Calculated properties

## a regular O atom near the interface of amorphous Al2O3 on amorphous InGaZnO4, 0.4 Å into the amorphous Al2O3 from interface 2, total charge +1, reaction: O-H → H on another O, sought towards the channel's middle
DFT (r2SCAN) results
remark: one path at one site in one model; the start is hardly a minimum; not checked against measurements
forward reaction barrier: 0.01 eV
reaction energy, ΔE: -0.88 eV

## regular Al-O bond near the a-Al$_2$O$_3$/a-InGa$_3$Zn$_2$O$_8$ interface, 1.9 Å into the amorphous Al2O3 from interface 1, total charge 0, reaction: Al-O + H2 → Al-H + H-O
r2SCAN+rVV10 results
remark: one path at one site in one model; the bonds that change differ from those named; not checked against measurements
forward reaction barrier: 0.87 eV